IrO2 [P42/mnm], Rh substituting for Ir, 1 in 8
functional: PW91
remark: doubtful: it includes the strain energy of another functional's geometry
substitution energy: -0.19 eV

LaBC [I4mm], (100) surface, 8.0 Å film
functional: r²SCAN+SOC
electron affinity: 1.35 eV

O6Pb2TiZr [Pmm2], bismuth replacing lead, 12.5% Bi substitution
functional: PBE
remark: doubtful: the cell's symmetry or starting geometry may have kept it from a lower structure
lattice constant a: 4.052 Å
lattice constant b: 8.037 Å
lattice constant c: 4.396 Å
mean distance from the doped site to its 8 nearest neighbours: 2.623 Å
change in volume per atom: -0.185 %

Ni3S2 [R32], (10-11) slab, 4.1 Å thin film
functional: PET-OMat-S (machine-learned potential)
surface energy: 0.77 J/m2

LaLuO3 [P3m1], (11-20) slab, 7.5 Å thin film
functional: PBEsol
computed band gap: 2.89 eV
lab value: bulk LaLuO3 (perovskite, Pnma): optical gap 5.6 eV

MgInAlO4 [R3m], neutral In-on-Al antisite, 28-atom cell
functional: PBE
mean outward shift of the defect site's first shell of neighbours: 0.184 Å
largest shift of a host atom: 0.203 Å

Ge4SeTe3, 2D sheet
functional: HSEsol
electron affinity: 3.33 eV

Ge5N8Si [Pm], neutral hydrogen interstitial, vs. pure elements, 28 atoms/cell
functional: revPBE+D3(BJ)
remark: doubtful: it includes the strain energy of another functional's geometry
formation energy: 2.23 eV

HfSSe [P3m1], phosphorus replacing selenium (site 1 of 3), 1 of 12 replaced
functional: LDA
remark: doubtful
net spin moment of the cell: 0.334 μB
largest spin moment on one atom: 0.034 μB

wurtzite AsGa, (11-20) slab, 8.0 Å thin film
functional: HSE06@PBE
computed band gap: 1.99 eV
lab value: bulk AsGa (sphalerite, F-43m): band gap 1.43 eV (at Γ)

BrCo2P [P-6m2], (11-20) slab, 8.0 Å thin film
functional: MACE-MPA-0 (machine-learned potential)
surface energy: 0.39 J/m2

GeSiO4 [I41md], (110) surface, 8.6 Å film
functional: LDA
ionization potential: 8.73 eV

Ag2La [Imma]
functional: PBE
remark: doubtful: it includes the strain energy of another functional's geometry
formation energy: -0.29 eV/atom

Ba2NbO6Ti [Cmmm], fluorine replacing oxygen (next to 2 Ti), 1 of 18 replaced
functional: SevenNet-0 (machine-learned potential)
substitution energy: -0.39 eV

HfO4Zr [P2_1], (100) slab, 10.1 Å thin film
functional: PBEsol
mean distance to the nearest neighbour: 2.035 Å
distance between the film's outermost nuclei: 9.262 Å
shortest distance between two atoms: 1.939 Å

zinc-blende SiSn, (110) slab, H-terminated 10.7 Å slab
functional: GLLB-SC
computed band gap: 1.67 eV

C2HfSi [R3m], (11-20) slab, 8.2 Å thin film
functional: r2SCAN
mean distance to the nearest neighbour: 1.927 Å
distance between the film's outermost nuclei: 6.917 Å
shortest distance between two atoms: 1.805 Å

Mo3NbW2 [Cmm2], (010) slab, 6.8 Å thin film
functional: PET-OMat-S (machine-learned potential)
surface energy: 2.86 J/m2

Ge2Si2TaTi [F222], (110) slab, 6.3 Å thin film
functional: r2SCAN
density of states within about 0.2 eV of the Fermi level: 0.468 states/eV per atom

CNNbZr [P4/mmm], neutral carbon vacancy defect, 32-atom simulation cell
functional: PBEsol
density of states within about 0.4 eV of the Fermi level: 0.366 states/eV per atom

antifluorite Ir2P, selenium replacing phosphorus, 1 of 8 replaced
functional: MS2
density of states within about 0.4 eV of the Fermi level: 0.322 states/eV per atom

wurtzite AlN [P6_3mc], (11-20) slab, 7.8 Å thin film
functional: PBE0@PBE
ionization potential: 6.95 eV
lab value: AlN (P63mc): ionisation energy 9.5 eV (air-exposed epitaxial film, unchanged after sputter and anneal, synchrotron ARUPS)

CN2Nb2W [Amm2], (010) slab, 7.3 Å thin film
functional: PBE
density of states within about 0.2 eV of the Fermi level: 0.478 states/eV per atom

Co3IrNi2 [P-3m1], (10-10) slab, 8.8 Å thin film
functional: PBEsol
magnetic moment: 1.12 μB/atom